Computed values

We ran r2SCAN+rVV10 on monoclinic C12H22Si2 (No. 14) and found that its shortest C–H distance is 1.09 angstrom, its closest C–C contact distance is 1.39 angstrom and its shortest Si–C distance is 1.87 angstrom.